We ran TASK on C on O's site with added F near the interface of amorphous SiO2 on amorphous InGaZnO4 (5.4 Å into the amorphous InGaZnO4 from interface 1) (remark: one site in one model; the glass itself may hold the carrier; includes a wider rearrangement of the stack; an unsure charge correction; the same calculation in HSE06 missed its lab check) and found that its transition level above valence band of amorphous InGaZnO4 (+5/+3) is 1.90 eV.

We ran HISS on In replacing Hf near the interface of an amorphous HfO2 layer on amorphous InGaZnO4 (7-coordinated site (all O) in amorphous HfO2, 5.7 Å away from interface 1) (remark: one site in one model; involves a charge at which the stack's own anions bond to each other; not converged with the cell's size; the same calculation in HSE06 missed its lab check) and found that its transition level above valence band of amorphous InGaZnO4 (+1/-1) is 2.31 eV.

We ran TASK on oxygen vacancy with incorporated nitrogen near the interface between amorphous Al2O3 and the amorphous InGaZnO4 beneath it (1.4 Å from interface 2 on the amorphous Al2O3 side) (remark: one site in one model; the glass itself may hold the carrier; the passivant doesn't stay bonded at the defect; includes a wider rearrangement of the stack; an unsure charge correction; the same calculation in HSE06 missed its lab check) and found that its transition level above valence band of amorphous InGaZnO4 (+5/+4) is 0.43 eV and its transition level above valence band of amorphous InGaZnO4 (+4/0) is 0.70 eV.